NaMgAlIrO6 [P312, no. 149] was studied in r2SCAN+rVV10 (remark: the magnetic order is undecided), where its net magnetic moment equals 0.00 μB per atom.
FeGa2Te5 [P21/c, no. 14] was studied in r2SCAN+rVV10, where its net magnetic moment equals 0.00 μB per atom.
Within r2SCAN meta-GGA, C40 VSi2 [P6222, no. 180] (remark: the magnetic order is undecided) is found to have a net magnetic moment of 0.06 μB per atom.
antifluorite Li2Se [Fm-3m, no. 225] was studied in r2SCAN meta-GGA, where its net magnetic moment equals 0.00 μB per atom.
BaHfWO6 [Cmmm, no. 65] was studied in r2SCAN meta-GGA, where its net magnetic moment equals 0.00 μB per atom.
Within r2SCAN meta-GGA, Ta2WSi [P42/nbc, no. 133] is found to have a net magnetic moment of 0.00 μB per atom.
Ca4Y2Mn3Al9 [P-3m1, no. 164] was studied in r2SCAN meta-GGA (remark: the magnetic order is undecided), where its net magnetic moment equals 0.19 μB per atom.
Ti2S [Pnnm] was studied in r2SCAN meta-GGA, where its net magnetic moment equals 0.00 μB per atom.
Er7Mn8O24 [Pm, no. 6] was studied in r2SCAN+U (remark: 4f moments left out), where its net magnetic moment equals 0.74 μB per atom.
HfMnNiZn2Ge4 [P3m1, no. 156] was studied in r2SCAN meta-GGA (remark: the magnetic order is undecided), where its net magnetic moment equals 0.01 μB per atom.
KTiO2 [R-3m, no. 166] was studied in r2SCAN meta-GGA (remark: the magnetic order is undecided), where its net magnetic moment equals 0.00 μB per atom.
Ba2ZnCoO4 [Pmma, no. 51] was studied in r2SCAN+U, where its net magnetic moment equals 0.00 μB per atom.